Simulation summary

1. Sc9In3O2 (space group P-3m1, #164): r²SCAN Bader partial charge averaged over Sc sites 1.20 e, Bader partial charge averaged over In sites -2.41 e, Bader partial charge averaged over O sites -1.61 e
2. Ir2AuSi4 (space group R-3m, #166): r²SCAN ΔEf -0.4 eV atom⁻¹